compound	method	trap depth of the first electron [eV]	lattice relaxation energy for the first electron [eV]	U value of the defect [eV]
4-coordinated vacancy neighboring a pair of dopant atoms in Al-doped HfO2 for Δμ(O) = −2 eV	VASP (PBEsol, Makov-Payne)	0.299	1.24	0.0617